## Ruddlesden-Popper phase Sr4Ti3O10 with 2 Zr substituted for Ti in a cell of 2 formula units, lowest-energy arrangement found, stress-free, in P21/c, axes from the undistorted RP structure with a ≤ b
DFT (PBEsol) results
remark: the same calculation in PBEsol on the r2SCAN+rVV10 structure missed its lab check; the Ruddlesden-Popper cell can't hold tilts that may lower it
clamped-ion permittivity ε∞,a: 5.13
b-axis optical permittivity: 5.13
clamped-ion dielectric constant in the c direction: 5.07

## ScAl (Pm-3m), Cr migration by the vacancy mechanism, on Sc's site, paired with a vacancy of Sc
DFT (r2SCAN) results
Bader atomic charge of chromium in the transition-state configuration: -0.09 e
m_Cr at the TS: 3.49 μ_B
saddle-point relaxation volume: -8.5 Å³
shortest Cr-Al interatomic distance at the saddle point: 2.72 Å
shortest Cr-Sc interatomic distance at the saddle point: 3.10 Å

## the aqueous equilibrium [Mg(C6H5O2)(H2O)4]⁺ ⇌ [Mg(C6H4O2)(H2O)4] + H⁺, ligand, in any protonation state: catecholate
r2SCAN-D4/SMD//B3LYP-D4 with no outer waters and a literature proton hydration energy results
remark: the same calculation in ωB97M-V/SMD missed its lab check; the method's mean absolute error on like measurements is 4.0 log units
acid ionization constant (pK_a) at 25 °C: 8.4

## gaseous NbH5, name: niobium pentahydride
binary-encounter-Bethe (BEB) theory on G0W0 levels//ωB97X-D3(BJ) results
remark: not checked against measurements
electron-impact ionization rate constant (Maxwellian EEDF, Te = 2 eV): 2.4e-16 m³/s
electron-impact ionization rate constant (Maxwellian EEDF, Te = 3 eV): 2.1e-15 m³/s
electron-impact ionization rate constant (Maxwellian EEDF, Te = 5 eV): 1.4e-14 m³/s
electron-impact ionization rate constant (Maxwellian EEDF, Te = 10 eV): 6.6e-14 m³/s

## dissociation step *CCHCHC → *CHCHC + *C on the (100) facet of Rh
harmonic transition-state theory on rev-vdW-DF2 results
remark: this method missed its lab check on barriers
log10 k_fwd (s⁻¹) at 200 °C: -0.6
log10 k_fwd (s⁻¹) at 300 °C: 1.8
log10 k_fwd (s⁻¹) at 400 °C: 3.5
log10 of the site-normalized backward rate constant in s⁻¹ at unit coverages, 300 °C: 1.9

## substitutional Ti on the Zr site in amorphous Ru50Zr50, averaged over sites
RPBE on r2SCAN geometries results
remark: not checked against measurements; a learned potential made the glass; only 1 site gave a value; sites were chosen for an easy hop of the host's atom
impurity–vacancy binding energy with a neighboring V_Zr (positive values mean attraction): -0.14 eV
migration energy for exchange with a neighbouring Zr vacancy: 0.35 eV

## α-cristobalite SiO2(101) surface with 4.9 single silanol groups per nm², band of the antisymmetric Si-O stretch of O bonded to two Si (one mode per cell) at the reacting site before the step O-SiMe3* + ZnEt2 → O-ZnEt* + SiMe3Et (earlier: SiMe3(NMe2) binds at O-H and loses NMe2 as HNMe2), slab model with a cell area of 1.6 nm²
rev-vdW-DF2 results
mean internuclear distance r of the bonds taking part in the stretch: 1.640 Å

## TaC (Fm-3m), one P atom captured by the C monovacancy
DFT (r2SCAN) results
remark: not checked against measurements; the small cell strains the interstitial, raising its energy
log10 of the vacancy concentration per host atom required to trap 50% of the P at 100 °C: -73.5
log10 of the vacancy concentration per host atom required to trap 50% of the P at 400 °C: -40.3
log10 of the vacancy concentration per host atom required to trap 50% of the P at 800 °C: -24.8